Simulation summary

## ZnBe4SSe4 [I-4m2]
PET-MAD-S 1.6 (machine-learned potential) results
bulk modulus K: 77 GPa

## OsTiTe [No. 216]
PBEsol results
bulk modulus K: 175 GPa

## InGa3Sb4 [I-42m]
PBEsol results
bulk modulus K: 49 GPa

## Y2SSe2 [No. 71]
r2SCAN results
bulk modulus K: 49 GPa

## ordered Ba0.25Ca0.75Se [No. 221]
PBEsol results
bulk modulus K: 48 GPa

## Zn6Se2TeS3 [No. 1]
SevenNet-0+D3(BJ) (machine-learned potential) results
bulk modulus K: 65 GPa

## Mg2PtZn3 [R-3m]
PET-OMat-S (machine-learned potential) results
bulk modulus K: 89 GPa

## ordered ZnSe0.25Te0.75 [No. 123]
SevenNet-0 (machine-learned potential) results
bulk modulus K: 51 GPa